First-principles data

ZrCl4(ads) on a-SiO2, OH site density 4.1 /nm², undissociated, 0.69 molecules/nm² | rev-vdW-DF2//r2SCAN+rVV10 (remark: the same calculation in r2SCAN+rVV10 missed its lab check; distant slab atoms move, so it may depend on the cell's size; one small patch, and a learned potential made the glass; the surface is metastable, as it has a lower form) | adsorption energy (negative if bound) -1.00 eV